DFT results

Crystal	Space group	System	Method	Remark	Result
CdAlAsSe	Pmn21	-	r²SCAN	-	heat of formation -0.70 eV atom⁻¹
As2SeS2	P21/c	(010) surface	r²SCAN	on (010), next to As and S	kinetic barrier to dissociative adsorption of H2 gas with the r2SCAN meta-GGA 1.619 eV; r2SCAN energy of H2 fragments coadsorbed on neighboring sites 1.04 eV; H2 dissociation TS energy (r2SCAN) 1.62 eV